{"compound": "gas-phase abstraction Ti(CH3CH(CH3)O)4 + H → Ti(CH3CH(CH3)O)3(CH3C(CH3)O) + H2", "method": "PW6B95-D3(BJ)//ωB97X-D3(BJ)", "remark": "the same calculation in ωB97M-V missed its lab check on transition metals' reaction enthalpies", "ΔrH(298 K) [kJ mol⁻¹]": -64.6}
{"compound": "gas-phase reaction Nb(OH)₂Cl₃ + H₂O → Nb(OH)₃Cl₂ + HCl", "method": "CCSD(T)//ωB97X-D3(BJ)", "remark": "the same calculation in ωB97M-V missed its lab check on transition metals' reaction enthalpies", "ΔrH(298 K) [kJ mol⁻¹]": 4.2}
{"compound": "gas-phase reaction Mo(cyclo[CH2CHCHCHCHCHCH])(CO)2 + Si(OH)(CH3)(OSiH3)2 → MoH(cyclo[CH2CHCHCHCHCHCH])(OSi(CH3)(OSiH3)2)(CO)2", "system": "second reactant: a molecular model of a silanol beside a methyl; surface modeled: a low-k organosilicate", "method": "r2SCAN-D4//ωB97X-D3(BJ)", "remark": "not checked against measurements; the path may end in a higher isomer of the product", "ΔrH(298 K) [kJ mol⁻¹]": -78.0}
{"compound": "the gas-phase addition MoO2(acac)2 + HCHO → Mo(HCOO)(acac)2(OH)", "system": "acac: acetylacetonate", "method": "PBE0-D3(BJ)//ωB97X-D3(BJ)", "remark": "not checked against measurements", "ΔrH(298 K) [kJ mol⁻¹]": -116.7}